Al₅InSb₆ (Pmm2) / optB88-vdW (remark: doubtful) / m_e*: 0.16 m₀
YScGaN3 (Pmmm) / PBE / m_e*: 0.38 m₀
defect chalcopyrite CdGa2Te4 (I-4) / PBEsol / m_e*: 0.11 m₀
TiSiC2 (P3m1) / r2SCAN (remark: doubtful) / m_e*: 0.84 m₀
CdK₄P₂ (R-3m), +0.8% strain applied along the [11-20] axis / PBEsol / m_e*: 0.27 m₀
WMoSSe3 (P3m1), +3% biaxial strain in the (0001) plane, other dimensions held / GFN1-xTB (tight binding) (remark: doubtful: the gap is so narrow that the bands may be inverted) / m_e*: 1.13 m₀
NbKO₃ (Pm-3m) / PBEsol / m_e*: 0.38 m₀
Mo₃WTe₈ (Imm2) / rVV10 (remark: doubtful) / m_e*: 0.54 m₀
Cu2TaNbO6 (R3) / PBE / m_e*: 0.57 m₀
YB₃O₆ (Ibam), (100) plane strained biaxially by +2.4%, remaining dimensions unchanged / r2SCAN+SOC / m_e*: 1.09 m₀
TiSi₄C₅ (R3m), under 4 GPa / r2SCAN / m_e*: 1.02 m₀
Ti₂HfSr₃O₉ (P4/mmm) / LAK / m_e*: 0.71 m₀
AlB₃N₂P₂ (Pmm2) / rev-vdW-DF2 / m_e*: 0.51 m₀
21R-SiC, ε_biax = -0.8% in the (0001) plane / PBE / m_e*: 0.51 m₀; vs experiment: unstrained SiC (alpha, wurtzite, P63mc): electron mass 0.6 m_e (300 K)
SnSiO₄ (P2₁) / PBEsol / m_e*: 0.59 m₀
Mg₃BeO₄ (I-42m) / PBEsol / m_e*: 0.36 m₀
Ti₂SnHfO₈ (P2) / LDA / m_e*: 1.21 m₀
MoWTe₄ (P-6m2) / WC / m_e*: 0.45 m₀
GeSiN2O (P21) / PBEsol / m_e*: 0.42 m₀
Al₅P₃As₂ (R3m) / PBE / m_e*: 0.33 m₀
GaInS₂ (R3m), ε_biax = -1% in the (0001) plane / PBE+D3(BJ) / m_e*: 0.17 m₀
Ruddlesden-Popper Sr2SnO4 (I4/mmm), +1% biaxial strain in the (001) plane / PBEsol / m_e*: 0.35 m₀
Mg2GeSiN4 (Pc), +3% shear strain between [100] and [010] / PBEsol / m_e*: 0.30 m₀
Ag₂KPS₄ (I-42m), under 6 GPa / PBEsol+D3 (remark: doubtful) / m_e*: 0.81 m₀